Computed values

Crystal  Space group  Case  Theory  Result
CsCuThSe₃  #63  -  r²SCAN+rVV10  electron band mass 0.96 m0
Rb₂La₂PuO₆  #12  -  DFT-r2SCAN  formation energy per atom -2.99 eV atom⁻¹
TlPdGaF₆  #149  -  DFT-r2SCAN  atomic volume 17.1 Å3/atom
Hf₂Ir  #140  -  DFT-r2SCAN  Re(ε) at 633 nm 1.0; optical dielectric constant (imaginary part, 633 nm) 16
V₄InAl  #123  -  DFT-r2SCAN  magnitude of C_Q(Al) 8.27 MHz; max. NQR freq. (Al) 2.48 MHz
TiPtCuGa  #216  -  DFT-r2SCAN  CIE 1976 lightness 74; color coordinate a* 3; colour coordinate b* 2; CIELAB chroma C* 4
Ba₂Zn₄InAl₃  #115  -  DFT-r2SCAN  unscreened free-electron (Drude) plasma energy 5.32 eV; minimum Drude plasma frequency over polarization directions 4.80 eV; lowest-energy plasmon 11.08 eV; −ε_1/ε_2 at 633 nm 0.13; absorptance averaged over the solar spectrum in the opaque limit 39 %; luminous transmittance of a 10 nm thick film 25 %
CuNi₂O₄  #227  -  r²SCAN+U  shear modulus 32.1 GPa; E 91.0 GPa; Poisson's ratio 0.42; density 5.98 g/cc; inverse volume compressibility 187 GPa; elastic anisotropy (universal index) 3.9
C₅H₅AuClNO  #2  -  r²SCAN+rVV10  electron effective mass along a direction 5° from [001] 1.7 m0; m_e* (10° from [1−10]) 9.5 m0; m_e* (26° from [110]) 48 m0
KLiCrO₄  #33  -  DFT-r2SCAN  formation energy per atom -2.15 eV atom⁻¹
CsRbSn₂As₂  #156  -  r²SCAN+rVV10  effective mass of electrons in the (001) plane 0.13 m0; conduction-band effective mass along c 0.17 m0
In₂AlN₃  #36  -  DFT-r2SCAN  slope of E_g versus pressure 27.6 meV/GPa; calculated V(dE_g/dV) -4.48 eV; calculated direct-gap volume deformation potential a_V -4.48 eV; inverse volume compressibility 162 GPa
Li₄Dy₃TmTe₈  #166  -  r²SCAN+rVV10  electron DOS effective mass 0.91 m0; conduction-band effective DOS at 300 K 2.2e+19 cm^-3; splitting between the lowest and second-lowest conduction bands 0.01 eV; hole effective mass 0.57 m0; hole density-of-states effective mass 1.8 m0; effective valence band density of states (300 K) 6.1e+19 cm^-3
MoRh2Ir  Amm2  -  DFT-r2SCAN  interband contribution to ε_2 at 0.5 eV 78; interband contribution to ε_2 at 0.75 eV 63; interband contribution to ε_2 at 1 eV 46; interband contribution to ε_2 at 1.25 eV 43; interband contribution to ε_2 at 1.5 eV 49; interband contribution to ε_2 at 2 eV 52
LiBa₃US₆  #167  -  r²SCAN+rVV10  mean Li Bader volume 4.4 Å³; mean Ba Bader volume 26.8 Å³; mean U Bader volume 17.6 Å³; mean S Bader volume 32.7 Å³
Y₆Ru₅Pd  #71  99Ru Mössbauer resonance  DFT-r2SCAN  ⟨δ⟩ relative to Ru metal -0.19 mm/s
Ba₂Mn(PO₄)₂  #14  -  r²SCAN+U  mean local plus induced spin moment per Mn atom 5 Bohr magnetons
Rb₂SrNpO₄  #10  -  DFT-r2SCAN  magnetic moment 0.38 Bohr magnetons per atom
Ni₈Al₂P  #71  -  DFT-r2SCAN  Ni 3d partial density of states at the Fermi level per eV per Ni atom 0.56; Al 3p partial density of states at the Fermi level per eV per Al atom 0.27; P 3p partial density of states at the Fermi level per eV per P atom 0.27
GaMo₄Te₈  #216  -  r²SCAN+rVV10  mean Ga Bader volume 17.8 Å³; mean Mo Bader volume 16.2 Å³; mean Te Bader volume 30.4 Å³
Ba₂Sr₃Al₅Ge  #187  -  DFT-r2SCAN  atomic volume 29.3 Å3/atom
jarlite-type Na₂Sr₇Al₆F₃₄  -  -  DFT-r2SCAN  nearest-neighbour bond length d(Al–F) 1.78 Å; nearest-neighbour bond length d(Na–F) 2.16 Å; nearest-neighbour bond length d(Sr–F) 2.41 Å
VFeCo2  P4/mmm  -  DFT-r2SCAN  shear modulus 93.2 GPa; E 241 GPa; Poisson's ratio 0.29; density 8.28 g/cc; inverse volume compressibility 192 GPa; elastic anisotropy (universal index) 2.3
Mg6Au2Al  Immm  -  DFT-r2SCAN  interband contribution to ε_2 at 0.5 eV 176; interband contribution to ε_2 at 0.75 eV 115; interband contribution to ε_2 at 1 eV 84; interband contribution to ε_2 at 1.25 eV 50; interband contribution to ε_2 at 1.5 eV 33; interband contribution to ε_2 at 2 eV 16